Simulation summary

1. CuSnBiTe₃ [P2₁/m], (010) surface plane, 4.2 Å film: HSE06 (remark: doubtful: this k-mesh is coarse for a metal) conduction band minimum below the vacuum level 3.68 eV
2. orthorhombic BeSiN2 [Pna21], (100) surface, 10.0 Å film: HSE06 conduction band minimum below the vacuum level 2.71 eV
3. Li₃AlGa₂O₆ [Cm], (010) surface plane, 13.8 Å film: v2-sregTM conduction band minimum below the vacuum level 4.17 eV
4. Ca₂ZnNAs [P2₁/m], (100) surface plane, 12.7 Å film: r2SCAN conduction band minimum below the vacuum level 1.55 eV
5. LaAt₃, substitutional iodine impurity at the astatine site (2-fold site) in a sheet, 1 in 24: LDA conduction band minimum below the vacuum level 3.99 eV
6. ordered InP₀.₂As₀.₈ [Imm2], (100) surface plane, 4.3 Å film: MS0 conduction band minimum below the vacuum level 3.48 eV
7. Hf2CN4 [P-3m1], (10-11) surface, 5.7 Å film: HISS+SOC conduction band minimum below the vacuum level 2.25 eV
8. LuScO₃ [Pnma], (001) surface plane, 10.6 Å film: r2SCAN conduction band minimum below the vacuum level 2.00 eV
9. Rb₂PtH₆ [Fm-3m], (110) surface plane, 8.9 Å film: TPSS conduction band minimum below the vacuum level 1.26 eV
10. ordered InP₀.₄As₀.₆ [C2], (100) surface plane, 14.2 Å film: HSE06 conduction band minimum below the vacuum level 3.52 eV
11. ordered Hg₀.₂Zn₀.₈S₀.₈Se₀.₂ [Imm2], (100) surface plane, 5.8 Å film: PBEsol conduction band minimum below the vacuum level 4.03 eV
12. InAlCl6, S substituting for Cl in a sheet, 1 in 24: r²SCAN+D3(BJ)-ATM conduction band minimum below the vacuum level 6.30 eV